{"compound": "NiAl (nickel monoaluminide)", "space_group": "Pm3̄m", "system": "Be diffusing by the vacancy mechanism, substitutional on the Ni site, paired with V_Ni", "method": "r²SCAN", "net atomic charge of Be from Bader analysis, lowest-energy state [e]": 0.15, "magnetic moment of the beryllium atom in the minimum-energy configuration [Bohr magnetons]": 0, "ΔV_rel (ground state) [Å³]": -3.0, "shortest Be-Al distance in the lowest-energy state [Å]": 2.48, "shortest Be-Ni distance in the lowest-energy state [Å]": 2.81}
{"compound": "Ru", "space_group": "P63/mmc", "system": "Be migration by the vacancy mechanism, on Ru's site, paired with a vacancy of Ru", "method": "r²SCAN", "net atomic charge of Be from Bader analysis, lowest-energy state [e]": 1.39, "magnetic moment of the beryllium atom in the minimum-energy configuration [Bohr magnetons]": 0, "ΔV_rel (ground state) [Å³]": -7.0, "shortest Be-Ru distance in the lowest-energy state [Å]": 2.58}
{"compound": "TaN (tantalum nitride)", "space_group": "P6̄2m", "system": "Beᵢ center", "method": "r²SCAN", "partial charge on beryllium from Bader analysis [e]": 1.01, "local magnetic moment on Be [Bohr magnetons]": 0, "V_rel [Å³]": 8.6, "nearest Be–N separation [Å]": 1.60}
{"compound": "NbN (niobium nitride)", "space_group": "P6̄m2", "system": "Be(Nb) center", "method": "r²SCAN", "partial charge on beryllium from Bader analysis [e]": 1.65, "local magnetic moment on Be [Bohr magnetons]": 0.03, "V_rel [Å³]": -3.1, "nearest Be–N separation [Å]": 1.81, "nearest Be–Nb separation [Å]": 2.29}
{"compound": "TaC (tantalum carbide)", "space_group": "Fm3̄m", "system": "Be diffusing by the vacancy mechanism, substitutional on the C site, paired with V_C", "method": "r²SCAN", "net atomic charge of Be from Bader analysis, lowest-energy state [e]": 0.24, "magnetic moment of the beryllium atom in the minimum-energy configuration [Bohr magnetons]": 0, "ΔV_rel (ground state) [Å³]": 1.9, "shortest Be-Ta distance in the lowest-energy state [Å]": 2.24}
{"compound": "NiSi₂ (nickel disilicide)", "space_group": "Fm3̄m", "system": "Be(Si) center", "method": "r²SCAN", "partial charge on beryllium from Bader analysis [e]": 1.57, "local magnetic moment on Be [Bohr magnetons]": 0, "V_rel [Å³]": -7.4, "nearest Be–Ni separation [Å]": 2.36, "nearest Be–Si separation [Å]": 2.61}